Within DFT (PBEsol), the band of the Si-Cl stretch of Cl bonded to Si (one mode per cell) at the reacting site after the step AsCl3(g) → AsCl2* + Cl* (at the two atoms of one dimer (bare Si and bare Si)) on otherwise Cl-terminated Si(001)-2×1 (computational cell 2.4 nm² in area) (remark: the product may have lower forms) is found to have an average length of the stretching bonds of 2.061 Å.